Computed values

rev-vdW-DF2 run on a-SiO₂ with 4.1 surface OH sites per nm², band of the symmetric C-H stretch of CH2 bonded to C and N (the higher in wavenumber of 2 such; one mode per cell) at the reacting site before the step (O)2Hf(NEtMe)2* + H2O → (O)2Hf(NEtMe)(OH)* + HNEtMe (earlier: Hf(NEtMe)4 binds at O-H and loses NEtMe as HNEtMe, then the grafted group loses NEtMe as HNEtMe to another O-H), simulation cell of 1.5 nm² (remark: such values missed their lab check in r2SCAN+rVV10; one small patch, and a learned potential made the glass) finished: harmonic vibrational wavenumber ν̃ = 2896 cm-1